First-principles data

a free-standing (001) film of 6 cation layers cut from polar orthorhombic (Pca21) Hf0.5Zr0.5O2, polar axis c, Hf and Zr in alternate planes, 1×2 cell, with 2 × (OH⁻ added on the positive face and H⁺ added on the negative face), doped with 1 Be for Hf and 1 O vacancy per 53 Å² cell, dopants in the outermost cation layer at the polarization's positive face; r2SCAN+rVV10 (remark: not checked against measurements; includes a lasting rearrangement of the host); average effective coordination number (ECN) of beryllium atoms: 3.0; average Be bond length: 1.576 Å; average Bader charge of Be: 1.73 e; d_min(Be–V_O): 2.51 Å; average change in bond vectors far from the dopants: 0.01 Å